Computed values

Task: estimate the r²SCAN+rVV10 result for C34H20CaO8 (space group #2).
Answer: electron effective mass 11.00 m_e

Q: What does DFT (r2SCAN) give for Ca5Ag4Sn (space group #123) (remark: metallic, and in good metals electrons carry most of the heat)?
A: The Pugh's ductility index (B/G) is 2.32, the longitudinal sound velocity is 3.64 km/s, the transverse sound velocity is 1.90 km/s, the average speed of sound is 2.13 km/s, the Debye temp. is 215 K and the κL,min is 0.48 W/m-K.

Task: estimate the r²SCAN+U+rVV10 result for CrOCl (space group #59).
Answer: electron occupation of the 3d subshell per chromium atom 4.1, chromium 3d band centre (filled states only, valence band top at zero) -2.81 eV, electron occupation of the 2p subshell per oxygen atom 5.0, oxygen 2p band centre (filled states only, valence band top at zero) -4.37 eV, electron occupation of the 3p subshell per chlorine atom 5.4 and chlorine 3p band centre (filled states only, valence band top at zero) -3.10 eV

Q: What does DFT (r2SCAN) give for NaAs (space group #19)?
A: The valence-band separation Ev1 − Ev2 is 0.42 eV.

Q: What does r²SCAN+rVV10 give for Mg2SnSe4 (space group #62)?
A: The inverse volume compressibility is 47.5 GPa.

Q: What does DFT (r2SCAN) give for YPtZn2Al (space group #44) (remark: metallic, and in good metals electrons carry most of the heat)?
A: The Pugh's ductility index (B/G) is 3.24, the longitudinal sound velocity is 4.22 km/s, the transverse sound velocity is 1.97 km/s, the average speed of sound is 2.22 km/s, the Debye temp. is 252 K and the κL,min is 0.66 W/m-K.

Task: estimate the DFT (r2SCAN) result for Mg2CoNiAs2 (space group #72).
Answer: calculated band gap 0.0 eV

Q: What does DFT (r2SCAN) give for CaZnPb (space group P63mc)?
A: The unscreened Drude plasma frequency ħω_p is 1.62 eV, the minimum unscreened plasma energy over polarizations is 1.18 eV, the energy of the lowest-lying plasmon is 11.59 eV, the interband absorption edge is 0.47 eV, the solar absorptivity of the opaque material is 43 % and the visible light transmission (VLT) through a 10 nm film is 8 %.